Formula & Symmetry & System & Functional & Remark & Result \\
\hline
LiSbO3 & #167 & (11-20) slab, 10.4 Å film & HSE06 & - & ionization potential (IP) 8.60 eV \\
Ca2MnBr6 & - & freestanding sheet & r2SCAN & - & a-axis length 4.112 Å; cell parameter along the b axis 21.43 Å; out-of-plane distance between the outermost atoms 3.195 Å \\
TiNi2Sn & Fm-3m & Hf substituting for Ti, 1 in 8 & PBEsol & - & DOS within ~0.4 eV of EF 0.646 states/eV per atom \\
VNiP & #189 & As at the P position (3-fold site), 1 in 9 & LDA & - & DOS within ~0.4 eV of EF 0.956 states/eV per atom \\
Mg3Hf3Zr & P63/m & - & PBEsol & without LO-TO splitting & top zone-centre optical mode 280 cm-1 \\
Na6S2O9 & I4/mmm & neutral S vacancy, 34-atom cell & LDA & - & total spin magnetic moment of the cell 6 Bohr magnetons; maximum local spin moment 1.405 Bohr magnetons \\
Zr3Ti5PN7 & C222 & middle pair & PBEsol & doubtful & defect–defect interaction energy (negative if attractive) 0.774 eV \\
wurtzite-stannite Cu2CdSiSe4 & - & Ta at the Cd position, 1 in 4 & HISS & - & theoretical maximum gap around the Fermi energy 0.934 eV; theoretical gap between the highest occupied and lowest unoccupied levels 0.575 eV; total spin magnetic moment of the cell 1 Bohr magnetons; maximum local spin moment 0.704 Bohr magnetons \\